Computed values

Formula, Symmetry, System, Method, Remark, Result, observed
Sc23GdTe12S24, Pmm2, -, DFT-HSE06, -, calculated band-gap energy 1.53 eV, -
Bi3SbTeSe3S4, Cm, -, vdW-DF-cx, -, calculated band-gap energy 0.56 eV, -
MnNiO2, R-3m, -, r2SCAN+U, -, rigidity modulus 86 GPa; Young's modulus 224 GPa, -
ilmenite-type MnMgO3, -, "ion: O, by: vacancy, directions: 1", "HSE06 (on a learned potential's structures, which DFT didn't relax again where its forces were small, with any size correction from that potential's own relaxations, and in HSE06's lattice)", -, V_O hopping barrier E_mig for the easiest percolating pathway at the HSE06 level 1.38 eV, -
GaCuTiGe, Pmmm, -, DFT-r2SCAN, -, volume per atom 14.4 Å³ per atom, -
ScHf4Mo4Sn3B12, P-3m1, -, DFT-PBEsol, -, net magnetic moment μ 0.00 μ_B/atom, -
CoFeSc(110) slab, Imma, -, DFT-r2SCAN, -, work function Φ 3.60 eV, -
Ni3Cs2Se4, Ibam, -, DFT-r2SCAN, -, compression modulus 30 GPa, -
Nb5ScMg5SiO21, P1, -, r2SCANh, -, net magnetic moment μ 0.00 μ_B/atom, -
Nb6AlSc4MnO24, P-1, -, DFT-r2SCAN, -, compression modulus 185 GPa, -
SnNi2Hf2(101) slab, P42/mnm, -, DFT-r2SCAN, "on (101), next to Hf and Ni, at a higher saddle than the lowest, with the bond at 1.82 Å", TS energy for N2 bond scission calculated with the r2SCAN meta-GGA -0.37 eV, -
Ag3Al5S9, Cc, (010) surface, r2SCAN+rVV10, -, surface formation energy 0.77 J m⁻², -
Y2RbAsTe2, P-3m1, -, r2SCAN+rVV10, -, calculated band-gap energy 0.38 eV, -
LuAlTeS2, R-3m, -, HSE06+D3, -, ΔH_f -1.47 eV/atom, -
3R-ZrCl2(11-20) slab, R3m, slab: large, the study of adsorption in HSE06+D4 (starting from r2SCAN's structures), -, adsorption energy ΔE_H calculated with HSE06+D4 -0.93 eV, -
V2NaO5, P21/m, -, DFT-PBEsol, -, volumetric mass density 2.73 g/cc; decomposition energy (negative if stable) 11 meV per atom, "V2NaO5 (α', Pmn21): density = 3.47 g/cm³ (X-ray density from lattice constants)"